First-principles data

| Compound | System | Method | Remark | Gibbs energy of the product complex relative to the separated reactants (25 °C) [kJ/mol] |
|---|---|---|---|---|
| the aqueous cleavage of the Si-O bond of SiF3-OSiH3 (a cluster model of SiO2) by acid hydrolysis with H3O⁺ | 4 further explicit waters, etchant at 1 mol/L, associative path | ωB97M-V/SMD//B3LYP-D4 | this method missed its lab check; probably too high, as the hydronium must stay beside the bond | 44.4 |